Simulation summary

- Al2Co3Ni in Cm, #8, (100) biaxial strain, ε = -1.6%: r²SCAN density of states within about 0.2 eV of the Fermi level 0.640 states/eV per atom, spin polarisation near the Fermi level -43.53 %, largest spin moment on one atom 1.630 μB, energy relative to the unstrained cell 1.756 meV/atom, mean in-plane stress, positive in tension -1.598 GPa
- UNi4Al in F-43m: rVV10 density of states within about 0.2 eV of the Fermi level 1.640 states/eV per atom
- Fe3MnNi3 in R3m, #160: PBEsol (remark: doubtful) density of states within about 0.2 eV of the Fermi level 1.360 states/eV per atom, spin polarisation near the Fermi level -30.57 %, largest spin moment on one atom 2.102 μB
- CoPd3Sn4 in P-3m1, #164, lattice parameters set to CoCu3Sn4 values: r²SCAN density of states within about 0.2 eV of the Fermi level 0.428 states/eV per atom, shear modulus (Hill average) 49.01 GPa, Young's modulus (Hill average) 134.1 GPa, elastic constant C11 200.1 GPa, elastic constant C12 154.0 GPa, elastic constant C13 124.5 GPa
- La3RuSn in Pm-3m, #221, 1 GPa: optPBE-vdW density of states within about 0.2 eV of the Fermi level 0.589 states/eV per atom
- Ta5Bi in Cmmm: r²SCAN+D3(BJ) density of states within about 0.2 eV of the Fermi level 0.649 states/eV per atom
- AlCo2 in Fd-3m: LAK density of states within about 0.2 eV of the Fermi level 0.788 states/eV per atom, spin polarisation near the Fermi level -54.42 %, largest spin moment on one atom 1.872 μB
- Fe2S6Y in P-31m, #162: LDA density of states within about 0.2 eV of the Fermi level 0.568 states/eV per atom, largest spin moment on one atom 0.000 μB